DFT results

With r2SCAN+rVV10, we obtain for a shorted capacitor of wurtzite Al0.67Sc0.33N (0001) between N-ended NbN(111) electrodes (8 cation planes thick, ordered alloy with zigzag chains of the rarer cation, rock-salt NbN strained to fit the film, abrupt single-domain model) (remark: not checked against measurements) a lower principal strain of the electrode to fit the film (positive if tensile) of 4.5 % and a higher principal strain of the electrode to fit the film (positive if tensile) of 5.0 %.

Calculations on a short-circuited Pt(001)/PbTiO<sub>3</sub>(001)/Pt(001) capacitor with a tetragonal P4mm film (17-cation-layer film, TiO<sub>2</sub> termination, biaxial epitaxial strain of -2%, fcc-Pt strained to the film lattice, abrupt monodomain model) with r2SCAN+rVV10 (remark: not checked against measurements) yield a lower principal strain of the electrode to fit the film (positive if tensile) of -3.4 % and a higher principal strain of the electrode to fit the film (positive if tensile) of -3.4 %.

With r2SCAN+rVV10, we obtain for a short-circuited Pd(001)/KNbO<sub>3</sub>(001)/Pd(001) capacitor with a tetragonal P4mm film (17 cation planes thick, ending in KO, fcc Pd strained to fit the film, abrupt single-domain model) (remark: not checked against measurements) a lower principal strain of the electrode to fit the film (positive if tensile) of 1.8 % and a higher principal strain of the electrode to fit the film (positive if tensile) of 1.8 %.

With r2SCAN+rVV10, we obtain for a wurtzite ZnO(0001) film sandwiched between two Al(111) electrodes under short-circuit boundary conditions (8 cation planes thick, fcc Al strained to fit the film, single domain) (remark: not checked against measurements) a lower principal strain of the electrode to fit the film (positive if tensile) of -0.8 % and a higher principal strain of the electrode to fit the film (positive if tensile) of -0.8 %.

Calculations on a Pca2_1 HfO<sub>2</sub>(111) ferroelectric capacitor with N-terminated VN(111) electrodes under short-circuit boundary conditions (d = 6 cation planes, B1-phase VN strained to be commensurate with the film, one domain, abrupt junctions, P referred to the cubic fluorite parent phase) with r2SCAN+rVV10 (remark: not checked against measurements) yield a lower principal strain of the electrode to fit the film (positive if tensile) of -7.3 % and a higher principal strain of the electrode to fit the film (positive if tensile) of -4.9 %.

With r2SCAN+rVV10, we obtain for a wurtzite Al<sub>0.67</sub>Sc<sub>0.33</sub>N(0001) film sandwiched between two Pt(111) electrodes under short-circuit boundary conditions (8 cation planes thick, ordered alloy with zigzag chains of the rarer cation, fcc Pt strained to fit the film, single domain) (remark: not checked against measurements) a lower principal strain of the electrode to fit the film (positive if tensile) of 1.3 % and a higher principal strain of the electrode to fit the film (positive if tensile) of 1.8 %.

With r2SCAN+rVV10, we obtain for a shorted capacitor of wurtzite Al0.75Sc0.25N (0001) between Co(0001) electrodes (8 cation planes thick, ordered alloy with zigzag chains of the rarer cation, hcp Co strained to fit the film, abrupt single-domain model) (remark: not checked against measurements) a lower principal strain of the electrode to fit the film (positive if tensile) of -1.7 % and a higher principal strain of the electrode to fit the film (positive if tensile) of -1.0 %.

With r2SCAN+rVV10, we obtain for a capacitor at V = 0 (film: wurtzite Al<sub>0.75</sub>Y<sub>0.25</sub>N (0001), both electrodes: TaN (111) with N termination) (single-domain film of 8 cation layers, zigzag-chain ordering of the minority cation, abrupt interfaces, rocksalt TaN coherently strained to the film) (remark: not checked against measurements) a lower principal strain of the electrode to fit the film (positive if tensile) of 3.7 % and a higher principal strain of the electrode to fit the film (positive if tensile) of 7.8 %.

With r2SCAN+rVV10, we obtain for the W/o-Hf<sub>0.5</sub>Zr<sub>0.5</sub>O<sub>2</sub>/W stack in short circuit ((001)-oriented Pca2_1 film, (110)-oriented metal) (6-cation-layer monodomain ordered-alloy film, abrupt interfaces, body-centered cubic tungsten strained to match, cubic fluorite as the polarization reference) (remark: not checked against measurements) a lower principal strain of the electrode to fit the film (positive if tensile) of 0.3 % and a higher principal strain of the electrode to fit the film (positive if tensile) of 2.1 %.

With r2SCAN+rVV10, we obtain for a shorted capacitor of wurtzite Ga0.67Sc0.33N (0001) between N-ended MoN(0001) electrodes (8 cation planes thick, ordered alloy with zigzag chains of the rarer cation, NiAs-type MoN strained to fit the film, abrupt single-domain model) (remark: not checked against measurements) a lower principal strain of the electrode to fit the film (positive if tensile) of 0.3 % and a higher principal strain of the electrode to fit the film (positive if tensile) of 0.4 %.

With r2SCAN+rVV10, we obtain for the Cu/o-Hf<sub>0.5</sub>Zr<sub>0.5</sub>O<sub>2</sub>/Cu stack in short circuit ((001)-oriented Pca2_1 film, (110)-oriented metal) (single-domain ordered-alloy film of 8 cation layers, abrupt interfaces, fcc-Cu coherently strained to the film, cubic fluorite as the polarization reference) (remark: not checked against measurements) a lower principal strain of the electrode to fit the film (positive if tensile) of -2.0 % and a higher principal strain of the electrode to fit the film (positive if tensile) of -0.2 %.

Calculations on a wurtzite AlN(0001) film sandwiched between two Mo(110) electrodes under short-circuit boundary conditions (MFM stack with abrupt interfaces, single-domain FE of 12 cation layers, BCC molybdenum strained to the FE lattice) with r2SCAN+rVV10 (remark: not checked against measurements) yield a lower principal strain of the electrode to fit the film (positive if tensile) of -1.3 % and a higher principal strain of the electrode to fit the film (positive if tensile) of 0.8 %.

With r2SCAN+rVV10, we obtain for a shorted FeCAP made of (111)-oriented Pca21 ZrO<sub>2</sub> and (0001)-oriented, tungsten-terminated WN electrodes (sharp-interface monodomain model, 6 cation planes, WN (NiAs prototype) strained to the film's in-plane cell, cubic fluorite reference for P) (remark: not checked against measurements) a lower principal strain of the electrode to fit the film (positive if tensile) of -4.1 % and a higher principal strain of the electrode to fit the film (positive if tensile) of -1.6 %.

With r2SCAN+rVV10, we obtain for a shorted capacitor of tetragonal (P4mm) BaTiO3 (001) between RuO2-ended SrRuO3(001) electrodes (13 cation planes thick, ending in BaO, cubic perovskite SrRuO3 strained to fit the film, abrupt single-domain model) (remark: not checked against measurements) a lower principal strain of the electrode to fit the film (positive if tensile) of 1.2 % and a higher principal strain of the electrode to fit the film (positive if tensile) of 1.2 %.

Calculations on a shorted capacitor of wurtzite AlN (0001) between Si-ended CoSi2(111) electrodes (8 cation planes thick, fluorite-type CoSi2 strained to fit the film, abrupt single-domain model) with r2SCAN+rVV10 (remark: not checked against measurements) yield a lower principal strain of the electrode to fit the film (positive if tensile) of -4.6 % and a higher principal strain of the electrode to fit the film (positive if tensile) of -4.6 %.

With r2SCAN+rVV10, we obtain for a wurtzite AlN(0001) film sandwiched between two Pt(001) electrodes under short-circuit boundary conditions (single-domain film of 8 cation layers, abrupt interfaces, fcc-Pt coherently strained to the film) (remark: not checked against measurements) a lower principal strain of the electrode to fit the film (positive if tensile) of -3.5 % and a higher principal strain of the electrode to fit the film (positive if tensile) of -2.5 %.